crystal & symmetry & functional & result \\
\hline
Hf2Zr2CN & Cmmm & HSE06 & N(E) within ~0.2 eV of E$_{F}$ 0.370 states/eV per atom \\
GaAgHf$_{2}$ & Fm-3m, #225 & LDA & N(E) within ~0.2 eV of E$_{F}$ 0.430 states/eV per atom; average v$_{F}$ 2.450 10⁵ m/s \\
Zn$_{2}$P & Fm-3m, #225 & LDA & N(E) within ~0.2 eV of E$_{F}$ 0.523 states/eV per atom; average v$_{F}$ 7.659 10⁵ m/s \\
PtNb & Pmma, #51 & rSCAN & N(E) within ~0.2 eV of E$_{F}$ 0.831 states/eV per atom; average v$_{F}$ 4.212 10⁵ m/s \\